Q: What does HISS+SOC give for a thin film exposing the (11-20) face of Al3 As1 Ga1 P3 (about 10 Å thick (on the ordered crystal's own axes))?
A: The valence band maximum below the vacuum level is 6.3 eV.

Q: What does LDA give for orthorhombic Mg1 Pb4 S4 Se1 (100) in Imm2 (8.1 Å film)?
A: The valence band maximum below the vacuum level is 4.6 eV.

Q: What does PBEsol+D3(BJ) give for the (010) surface of CdHgS2 in Pmc21 (7.2 Å film)?
A: The valence band maximum below the vacuum level is 5.9 eV.

Task: estimate the HSE06 result for a thin film exposing the (001) face of Bi1 O6 Pb2 Ru1 (about 8 Å thick (on the ordered crystal's own axes), with Ba for the outermost Pb).
Answer: valence band maximum below the vacuum level 3.3 eV

Task: estimate the HSE12s result for orthorhombic Be1 S2 Zn1 (100) in Pmn2_1 (10.8 Å film).
Answer: valence band maximum below the vacuum level 7.0 eV

Task: estimate the r2SCAN+rVV10 result for a 2D slab of triclinic ordered ReSe0.5Te1.5 in P-1 (2 layers).
Answer: valence band maximum below the vacuum level 4.9 eV

Task: estimate the PBEsol result for tetragonal Au1 Br6 Cs2 Cu1 (100) in I4/mmm (3.8 Å film).
Answer: valence band maximum below the vacuum level 5.2 eV

Q: What does LDA give for a 2D slab of CuB2C8N8 (copper(II) tetracyanidoborate)?
A: The valence band maximum below the vacuum level is 9.1 eV.